Calculated properties

1. lithium lanthanum tin oxide LiLaSn$_{2}$O$_{6}$ (space group #123): MACE-MPA-0 (machine-learned potential) lowest optical phonon at the zone centre (negative if imaginary) -266.8 cm⁻¹
2. BaZrSi$_{2}$O$_{7}$ (space group #74): SevenNet-l3i5+D3(BJ) (machine-learned potential) lowest optical phonon at the zone centre (negative if imaginary) -128.7 cm⁻¹